Computed values

B2 ZnY, Al substitutional on Zn (AlZn), 1 in 16 by PBEsol => substitution energy -0.22 eV
orthorhombic W5NbTa2 [Pmm2, No. 25], neutral missing W atom (VW) (site 2 of 3), 32-atom cell by PBEsol => density of states within about 0.4 eV of the Fermi level 0.850 states/eV per atom
VMnAl2, (110) film, about 12 Å thick by r2SCAN (remark: doubtful) => work function 4.46 eV
orthorhombic GaInZn2Pt4 [Amm2, No. 38] by PBEsol => energy of formation -0.50 eV/atom
tetragonal CuRu2Ti3 [P4/mmm, No. 123] by r2SCAN => density of states within about 0.4 eV of the Fermi level 0.639 states/eV per atom
tetragonal AlFeMn(100) [P4/nmm, No. 129], 7.0 Å film by PBEsol => net moment 1.19 μB/atom
monoclinic Ni7Pd5(100) [C2/m, No. 12], 17.5 Å film by r2SCAN => net moment 0.64 μB/atom
chalcopyrite silver indium disulfide [I-42d, No. 122], Zn substitutional on In (ZnIn), 1 in 8 by r2SCAN+rVV10 => calculated widest gap near the Fermi level 0.876 eV, calculated gap between filled and empty levels 0.000 eV; vs measured: undoped AgInS2 (tetragonal chalcopyrite, I-42d): band gap = 1.87 eV